At the hybrid DFT (HSE06) level, W on the Al site in w-aluminum nitride (charge +2, spin 1/2, about Cs symmetry, nucleus: N with 1 W at 1.96 Å and 3 Al at 1.96 Å, 1.96 Å from the atom with the most spin) shows a principal ¹⁴N hyperfine value (smallest in size) of 4.18 MHz, a principal ¹⁴N hyperfine value (middle in size) of -5.64 MHz, a principal ¹⁴N hyperfine value (largest in size) of -5.99 MHz and a core-polarization part of the isotropic ¹⁴N hyperfine coupling of -1.86 MHz. At the hybrid DFT (HSE06) level, a pair made of Si on the B site and a B-on-N antisite in h-boron nitride (P63/mmc) (at the measured lattice, charge 0, spin 1/2, about Cs symmetry, nucleus: N with 2 B at 1.43 to 1.45 Å and 1 Si at 1.66 Å, 3.01 Å from the atom with the most spin, mean of 2 alike) shows a principal ¹⁴N hyperfine value (smallest in size) of -0.24 MHz, a principal ¹⁴N hyperfine value (middle in size) of -0.49 MHz, a principal ¹⁴N hyperfine value (largest in size) of 1.92 MHz and a core-polarization part of the isotropic ¹⁴N hyperfine coupling of -0.49 MHz.